Formula, Symmetry, System, experiment, Method, Remark, Calculated band-gap energy [eV]
ordered Ge0.75Si0.25, "P-4m2, no. 115", "+3% uniaxial strain along [001], other dimensions held", -, HSE06, -, 0.74
AgCuScNaCl6, "R3, no. 146", -, -, HSE06, -, 3.73
rock salt CdS, "Fm-3m, no. 225", -1% uniaxial strain along [111], "unstrained CdS (greenockite, P63mc): band gap 2.4 eV", LDA, -, 0.00
PbSrBa2Te4, "P2/m, no. 10", -, -, M11, -, 6.91
GaAlS3, "Cc, no. 9", -, -, HSE12s, -, 3.49
Zn2CoZr3, "P4/mmm, no. 123", -, -, HSE06, not the ground state; doubtful, 0.00
RbLiZnF6, P312, -1.5% uniaxial strain along [0001], -, HSE06, -, 0.00
MgTlBiCl6, P312, "+2.4% biaxial strain in the (11-20) plane, other dimensions held", -, HSE06, -, 4.64